Calculated properties

an O vacancy with added 2 H near the interface of orthorhombic Hf0.5Zr0.5O2(100) on amorphous Al2O3 (0.0 Å into the amorphous Al2O3 from interface 1) was studied in HSE06 (remark: one site in one model; not checked against measurements), where its binding energy (positive if bound) relative to 2 separate atoms of interstitial H 6.5 Å into the orthorhombic Hf0.5Zr0.5O2 (Fermi level at the CBM of orthorhombic Hf0.5Zr0.5O2) equals 0.71 eV.